When Ba2FeNbO6 (P63/mmc, no. 194) is calculated with r2SCAN+U, the conduction-band density-of-states effective mass is 1.6 m_e, the effective density of states for electrons at T = 300 K is 4.9e+19 cm⁻³, the gap to the next-higher conduction band in the same spin channel is 0.00 eV, the mh* is 9.1 m_e, the m*_DOS,h is 7.8 m_e and the NV (300 K) is 5.5e+20 cm⁻³. We ran r2SCAN+U on CaLa2FeO6 (C2/m, no. 12) and found that its conduction-band density-of-states effective mass is 5.6 m_e, its effective density of states for electrons at T = 300 K is 3.4e+20 cm⁻³, its gap to the next-higher conduction band in the same spin channel is 1.07 eV, its mh* is 2.4 m_e, its m*_DOS,h is 4.2 m_e and its NV (300 K) is 2.2e+20 cm⁻³.